Calculated properties

Calculations on Al3BGaP5 (#160) (+0.5% equibiaxial strain in (10-10)) with DFT-PBEsol yield a directional harmonic mean hole mass ⟨1/m_h*⟩⁻¹ of 0.304 m0, a total energy per atom referenced to zero strain of 0.543 meV per atom and a mean biaxial stress (tension positive) of 0.958 GPa. With MGGAC, we obtain for a two-dimensional crystal of Mo2S2SeTe (remark: doubtful) an ionization potential of 6.17 eV. Calculations on AgCo2In4Ti4 (#10) with BEEF-vdW yield a computed band gap E_g of 0.00 eV. Calculations on Al4Cu2NiRh (#71) with DFT (r2SCAN) yield an E_f of -0.59 eV/atom.